crystal; system; theory; remark; result
In-Ga-Zn oxide (amorphous, 2:1:1 metal atomic ratio); "O atom (bonded to 2 In and 1 Ga; 3.66 Å from the defect) at an O vacancy holding one H (charge -1; as H on metal; the missing O was bonded to 2 In and 1 Ga; nearest metals In at 1.9 Å, Ga at 2.1 Å, In at 2.3 Å, Zn at 2.7 Å and Zn at 3.2 Å)"; r2SCAN; "not checked against measurements; a learned potential made the glass; it may ionize in a larger cell; metals trap two of the electrons, and in HSE06 such forms are almost never as stable as charge +1; without the cell's charged background, about 0.2 eV higher per unit of positive charge; with the core hole its sign may differ"; "O 1s binding energy shift without final-state effects, relative to the O average in the defect-free film 0.04 eV; initial-state oxygen 1s core-electron binding energy minus that of the same atom without the defect -0.12 eV"
dissociative electron attachment to gas-phase MoHF₂ yielding F⁻ and MoHF; -; PBE0-D3(BJ)//ωB97X-D3(BJ); not checked against measurements; 0 K thermochemical threshold energy 2.01 eV
interstitial H near the interface of Hf0.5Zr0.5O2/SiO2 on Si(001); 4.8 Å into the amorphous Hf0.5Zr0.5O2 from interface 2, the first interface of SiO2 with Hf0.5Zr0.5O2, bonded to 1 O at charge +1, bonded to 1 Hf + 2 Zr at charge -1; TASK; "one site in one model; one charge is only metastable; the H stays a proton, with its electrons on the stack's own atoms; the same calculation in HSE06 missed its lab check"; "+1/0 trap level above the silicon valence band edge 1.06 eV; 0/-1 trap level above the silicon valence band edge -1.30 eV"
*AlI₃ → *AlI₂ + *I over Mo(111); -; RPBE//rev-vdW-DF2; it probably has a faster way to split; "forward activation barrier from the adsorbed reactant 0.05 eV; saddle-point energy with respect to the gaseous reactant -3.32 eV"